Simulation summary

Crystal, Space group, Functional, Atomic volume [A^3/atom]
cesium hexafluorotantalate, "R-3, rhombohedral", hybrid DFT (HSE06), 20.1
Pd2RbSb2, "I4/mmm, tetragonal", DFT (r2SCAN), 28.0
Cd2Mg2BaTe5, "P-4m2, tetragonal", DFT (PBEsol), 34.1
AuCuRb2Br6, "I4/mmm, tetragonal", HSEsol, 31.0